4H-SiC, cobalt substitutional on silicon (CoSi), at a hexagonal (h) Si lattice site, total spin moment 0 μB in the +1 charge state and 1 μB in the 0 charge state by HSE06 + one-dimensional multiphonon theory (remark: a lower electronic state was found; other routes probably dominate; such values missed their lab check badly, and real capture can be far faster) => σp (direct multiphonon, 300 K, q = 0) 2.8e-19 cm², σp (direct multiphonon, 150 K, q = 0) 3.3e-19 cm², σp (direct multiphonon, 450 K, q = 0) 2.8e-19 cm², direct multiphonon hole capture coefficient at room temperature for the defect in charge state 0 2.5e-12 cm³/s, activation energy of the hole capture cross section near 300 K for charge state 0 0.00 eV
isolated He⁰–In⁰ atom pair, lowest-energy electronic solution found, head-on encounter, energy as ECM by scalar-relativistic CCSD(T) (remark: not checked against measurements) => turning-point distance for a collision energy of 1 eV 1.870 angstrom, turning-point distance for a collision energy of 3 eV 1.529 angstrom, turning-point distance for a collision energy of 10 eV 1.201 angstrom, turning-point distance for a collision energy of 30 eV 0.936 angstrom, turning-point distance for a collision energy of 100 eV 0.660 angstrom, turning-point distance for a collision energy of 300 eV 0.4521 angstrom
freestanding ZrO2 membrane with (111) faces and 5 cation layers, derived from the polar oIII polymorph (Pca2_1), c as the polar axis, biaxial strain of +1.5%, no adsorbates by r2SCAN on r2SCAN+rVV10 geometries (remark: not checked against measurements) => total energy of the uncleaved crystal at matching strain relative to that of undeformed monoclinic bulk (space group P21/c) 60.7 meV per cation, vacuum level offset ΔE_vac (positive polar face minus negative polar face) -1.19 eV
reaction Mo((CH3)3CN)2(N(CH3)2)2* → Mo((CH3)3CN)2(CH3NCH2)(N(CH3)2)* + H* on Si-terminated Mo3Si(110) by harmonic transition-state theory on r2SCAN+rVV10//rev-vdW-DF2 (remark: the same calculation in rev-vdW-DF2 missed its lab check on barriers) => log10(kf/s⁻¹) at 200 °C 5.0, log10(kf/s⁻¹) at 300 °C 6.4, log10(kf/s⁻¹) at 400 °C 7.4, log10(k_rev/s⁻¹) at 300 °C, per site at unit coverages 8.7, log10 of the reaction probability per incident gas molecule at 300 °C 0.0
amorphous In-Ga-Zn oxide (In:Ga:Zn = 5:1:6), In atom (with a share of the trapped electrons; neighbours O at 2.08, 2.16 and 2.19 Å; H at 2.24 Å; nearest metal Zn at 2.56 Å; 1.97 Å from the defect) at an O vacancy holding one H (charge -1; as H on metal; the missing O was bonded to 2 In and 2 Zn; nearest metals Zn at 1.8 Å, In at 2.0 Å, Zn at 2.3 Å, In at 2.7 Å and In at 3.7 Å) by HSE06 ΔSCF on r2SCAN geometries (remark: not checked against measurements; a learned potential made the glass; it may ionize in a larger cell; metals trap two of the electrons, and in HSE06 such forms are almost never as stable as charge +1; without the cell's charged background, about 0.2 eV higher per unit of positive charge) => In 3d core-level binding energy shift relative to the In average in the defect-free film -0.81 eV
p(2×2) asymmetric-dimer structure of clean Si(100), GeCl4 adsorbed, supercell area of 1.18 nm² by r2SCAN+rVV10 (remark: a lower, reacted state exists) => non-dissociative adsorption energy (negative if bound) -0.45 eV
amorphous InGaZnO4 generated with a cooling rate of 270 K/ps, Zn atom (bonded to 4 O; to 5 O without the defect; 1.88 Å from the defect) at an O vacancy (charge 0; the missing O was bonded to 2 In and 2 Zn; nearest metals Zn at 1.5 Å, Zn at 1.9 Å, In at 1.9 Å, In at 2.4 Å and Ga at 3.5 Å) by HSE06 on r2SCAN geometries (remark: such values missed their lab check; a learned potential made the glass) => ⁶⁷Zn quadrupolar coupling constant C_Q 19.3 MHz
α-cristobalite SiO2(101) with 4.9 single Si-OH groups per nm², reaction O-Hf(MeCp)2(OMe)* + H2O + H2O → O-Hf(MeCp)2(OH)* + MeOH + H2O (co-reactant's ligand exchange; following O-H* + Hf(MeCp)2Me(OMe) → O-Hf(MeCp)2(OMe)* + CH4; the grafted Hf is bonded to one O of the surface), surface supercell of 1.63 nm² by transition-state theory on HSE06-D3(BJ)//r2SCAN+rVV10 (remark: r2SCAN+rVV10 missed its lab check on barriers; a higher saddle may lie on the way; the products lie above the transition state) => common logarithm of the rate constant in s⁻¹ for the adsorbed reactant to cross the barrier at 100 °C -0.2, common logarithm of the rate constant in s⁻¹ for the adsorbed reactant to cross the barrier at 200 °C 2.2, common logarithm of the rate constant in s⁻¹ for the adsorbed reactant to cross the barrier at 300 °C 3.7, common logarithm of the rate constant in s⁻¹ for the adsorbed reactant to cross the barrier at 400 °C 4.8
pristine TiN(100), reaction MoOCl4 → MoOCl3* + Cl* at a full inhibitor layer of aniline (bound by aniline → C6H6N* + ½ H2; 4.5 per nm²), less one molecule per cell,, lateral cell area 1.78 nm², under 10 Pa of gas by transition-state theory on rev-vdW-DF2//r2SCAN+rVV10 (remark: not checked against measurements; the product can fall back, so it assumes a further step that takes 1 s; with estimated vibrations) => log10 of the site-normalized net reaction rate in s⁻¹ at 250 °C, with competing channels neglected -5.7, log10 of the site-normalized net reaction rate in s⁻¹ at 400 °C, with competing channels neglected -4.4, log10 of the site-normalized net reaction rate in s⁻¹ at 550 °C, with competing channels neglected -3.4
clean (110) surface of molybdenum, MoCl5 adsorbed on a full inhibitor layer of aniline (bound by aniline → C6H6N* + ½ H2; 2.6 per nm²), supercell area of 1.54 nm² by transition-state theory on optB88-vdW//r2SCAN+rVV10 (remark: not checked against measurements; each molecule is taken to wait as the bound ion; the adsorbed precursor is ionized, so this holds only at about one per cell; with estimated vibrations) => Arrhenius activation energy of molecular desorption at 400 °C 1.95 eV, log10 of the rate coefficient for molecular desorption in s⁻¹ at 250 °C -2.0, log10 of the rate coefficient for molecular desorption in s⁻¹ at 400 °C 2.3, log10 of the rate coefficient for molecular desorption in s⁻¹ at 550 °C 4.9
Al-terminated C2/m CuAl(001) under a thin melt-quenched SiO2 layer, layer of 39 atoms per nm², mean of 2 samples, cut with its top layer 0.22 Å above the next (Al) layer, termination variant 1, 146 Å² surface cell, cell with β = 125° by LAK + Boltzmann transport (remark: the same calculation in r2SCAN missed its lab check on pure metals; a learned potential made the layer; the bare face reconstructs in this cell) => surface diffuseness 1 − p (0 = fully specular) 0.815, (ρ_film − ρ0)·t/2 for a thick film with two identical surfaces, averaged over current directions 19.16 μΩ cm nm, thickness-normalised excess resistivity Δρ·d for one surface of a thick film, current in the [010] direction 15.83 μΩ cm nm, thickness-normalised excess resistivity Δρ·d for one surface of a thick film, current in the [100] direction 22.49 μΩ cm nm
single hydrogen atom at an oxygen vacancy site in amorphous In-Ga-Zn oxide, cation ratio In:Ga:Zn = 1:3:6 by HSE06 (remark: a learned potential made the glass; not checked against measurements) => std. dev. of ΔEr per H over sites, vacancy filled from H2 gas, charge 0 when empty and +1 when filled, Fermi level at the conduction band minimum 0.29 eV, std. dev. of ΔEr per H over sites, vacancy filled from H2 gas, charge +2 when empty and +1 when filled, Fermi level at the conduction band minimum 0.45 eV
free-standing rutile (P42/mnm) GeO2(101) slab with 6 cation layers, 1 adsorbed H2O per face in a 2×1 cell (46 Å²) by one-shot HSE06 on r2SCAN+rVV10 orbitals and geometries (remark: not checked against measurements; sensitive to the arrangement of H) => change in ionization potential relative to the bare film (from the bulk VBM, averaged over both surfaces) 0.10 eV
Al located at the Σ5 (001) twist grain boundary of fcc Rh, Rh-site substitution at the loosest site, GB area per solute 0.72 nm² by r2SCAN (remark: this method missed its lab check) => solute segregation energy, referenced to a substitutional site in bulk Rh (negative values favour segregation) 0.02 eV
clean (110) surface of tungsten, acetone adsorbed, supercell area of 1.13 nm² by transition-state theory on r2SCAN+rVV10 (remark: the adsorbed molecule has a nearly broken bond) => Arrhenius activation energy of molecular desorption at 250 °C 2.20 eV, log10 of the prefactor of molecular desorption in s⁻¹ at 250 °C 18.8, log10 of the rate coefficient for molecular desorption in s⁻¹ at 150 °C -7.5, log10 of the rate coefficient for molecular desorption in s⁻¹ at 250 °C -2.4, log10 of the rate coefficient for molecular desorption in s⁻¹ at 350 °C 1.0, log10 of the rate coefficient for molecular desorption in s⁻¹ at 450 °C 3.4
Cl substituting for Sc at the Σ11 (113)[1-10] symmetric tilt grain boundary in L12 Al3Sc, 1.81 at/nm² of solute by LAK + Landauer transport (remark: the same calculation in r2SCAN missed its lab check on pure metals' clean boundaries; may not be converged) => solute-induced increase in specific grain boundary resistance 0.1 fΩ m², specific resistance 1.87 fΩ m², mean reflection coefficient for electrons 51.7 %, conductance per area from the Landauer formula 0.2757 ×10¹⁵ S/m²
amorphous GaZnO_x (Ga/Zn = 5/1), O atom (bonded to 2 Ga and 1 Zn at 1.81 to 1.98 Å), melt-quench model no. 1, without defects by r2SCAN with semicore states (remark: such values missed their lab check; a learned potential made the glass) => oxygen-17 quadrupolar coupling C_Q 4.66 MHz
amorphous phase of Ta2O5, reaction Ta-O + NH3 → Ta-NH2 + H-O of one molecule with one Ta-O bond, attack at the Ta of one TaO5 unit, 1.92 Å bond picked for low final-state energy, leaving O shared by 2 Ta with a bridging angle of 153° by transition-state theory on r2SCAN+rVV10 (remark: not checked against measurements; a learned potential made the glass; the attacked bond doesn't fully break; no tunnelling or back reaction) => log10 prefactor (s⁻¹, incl. ZPE term, 25 °C) 15.0, log10 prefactor (s⁻¹, incl. ZPE term, 400 °C) 13.8, log10 prefactor (s⁻¹, incl. ZPE term, 900 °C) 13.5
gas-phase reaction Mn(allyl)2 → Mn(allyl) + allyl by r2SCAN-D4//PBE0-D3(BJ) (remark: not checked against measurements; a ground state's spin is unsure) => bond dissociation enthalpy at 298 K 224.2 kJ/mol
AbA-BaB-stacked bilayer of Janus H-WSTe (S-W-Te, bottom to top) on MoSe2, site order bottom to top, uppercase = anion, coherently strained layers by HSE06 on r2SCAN+rVV10 geometries (remark: not checked against measurements) => computed bandgap 1.16 eV
the aqueous cleavage of the Si-N bond of Si(CH3)2(NH2)-NHSiH3 (a cluster model of SiCN) by HF, 3 further explicit waters, etchant at 1 mol/L, associative path by ωB97M-V/C-PCM//B3LYP-D4 (remark: this method missed its lab check; probably overstates the barrier, as another protonated group would leave first; ωB97M-V's Si-N barriers are far below those from measured etch rates) => maximum Gibbs energy rise from the reactants or any minimum to a later transition state at 25 °C 63.6 kJ/mol, base-10 logarithm of the per-bond Eyring rate in s⁻¹ at 25 °C and an etchant concentration of 1 mol L⁻¹ 1.7
gaseous Nb(NtBu)Cl⁻, quartet, anion of: (tert-butylimido)chloroniobium by ωB97X-D3(BJ) (remark: a ground state's spin is unsure) => q_Hirshfeld(Nb) 0.06 e, Hirshfeld partial charge of the tert-butylimido (NtBu) ligand -0.60 e, q_Hirshfeld(Cl) -0.46 e, Hirshfeld spin density on Nb 2.94, Hirshfeld spin population on the NtBu ligand 0.01, Hirshfeld spin density on Cl 0.05
elementary step CH3OH* → CH3O* + H* on the N-terminated (10-11) surface of ε-phase TaN by optB88-vdW//rev-vdW-DF2 (remark: not checked against measurements) => ΔrE for separately adsorbed species -1.84 eV
gaseous Bi(OH)2 by PBE0-D3(BJ) => Bi-O internuclear separation (center-ligand) 2.065 angstrom, intrinsic atomic orbital partial charge on the central bismuth 0.97 e, Bader partial charge on the Bi centre 1.19 e
SiGe (space group F-43m) doped with 8.7×10²⁰ cm⁻³ Sn occupying 3.7% of the Ge sublattice, ordered alloy, neutral dopants in a periodic supercell, undoped r2SCAN lattice parameters, without SOC by LAK on r2SCAN geometries (remark: the same calculation in HSE06 missed its lab check) => computed Δ(EC − EV) on doping for the host-like band edges -0.035 eV
isolated V⁰–Cu⁰ atom pair, most stable electronic state found, E = 0 for the dissociated atoms by scalar-relativistic ωB97M-V (remark: not checked against measurements) => pair potential V(r) at r = 0.2 Å 12067.1 eV, pair potential V(r) at r = 0.25 Å 7316.3 eV, pair potential V(r) at r = 0.3 Å 4712.0 eV, pair potential V(r) at r = 0.35 Å 3206.1 eV, pair potential V(r) at r = 0.4 Å 2282.1 eV, pair potential V(r) at r = 0.45 Å 1616.7 eV
zinc-blende GaAs in F-43m, O on As's site next to Si on Ga's site, charge +2 by r2SCAN (remark: such values missed their lab check; one k-point can split like atoms by about 0.3 eV) => initial-state chemical shift of the As 3d binding energy with respect to the defect-free host, averaged over 2 atoms located 2.8 Å from the center of the defect 0.60 eV, initial-state ΔBE(As 3d) vs. defect-free crystal (single atom at r = 3.0 Å from defect center) 0.72 eV, initial-state chemical shift of the As 3d binding energy with respect to the defect-free host, averaged over 2 atoms located 3.9 Å from the center of the defect 0.38 eV, initial-state ΔBE(As 3d) vs. defect-free crystal (single atom at r = 4.3 Å from defect center) 0.56 eV, initial-state chemical shift of the As 3d binding energy with respect to the defect-free host, averaged over 2 atoms located 4.6 Å from the center of the defect 0.57 eV, initial-state ΔBE(As 3d) vs. defect-free crystal (single atom at r = 4.9 Å from defect center) 0.44 eV
the gas-phase dissociative electron attachment e⁻ + Ti(iPr)(OMe)3 → Ti(iPr)(OMe)2 + OCH3⁻ by r2SCAN-D4//ωB97X-D3(BJ) (remark: not checked against measurements) => thermochemical onset at 0 K 3.10 eV
gas-phase dissociative ionization e⁻ + InMeI2 → InMeI⁺ + I + 2 e⁻ by B2GP-PLYP-D3(BJ)//ωB97X-D3(BJ) (remark: not checked against measurements) => thermochemical onset at 0 K 9.47 eV
a 3-atom Cu cluster on bare WC(0001), ending in W, lowest heaped or upright form by r2SCAN+rVV10 (remark: the heaped form may be barely stable, or a saddle) => r_min(Cu-Cu) within the cluster 2.32 angstrom, closest contact with a surface W atom 2.44 angstrom, total Bader charge of the cluster -0.48 e, total Hirshfeld spin moment of the cluster 0.0 μ_B, energy to detach the cluster from the support with its shape held frozen (positive if bound) 6.35 eV
pristine (110) facet of Ta, ordered monolayer of the thiol C6H6S (R-SH → RS* + ½ H2, R = phenyl), packing density 4.35 molecules/nm², 2 per supercell by optB88-vdW on rev-vdW-DF2 geometries (remark: not checked against measurements; noisy by about 0.05 eV) => bare-surface work function Φ0 5.00 eV
ZrCl(OH)⁻ + Cl dissociation channel of isolated ZrCl2(OH)⁻ by ωB97M-V//ωB97X-D3(BJ) (remark: not checked against measurements) => dissociation energy at 0 K 5.30 eV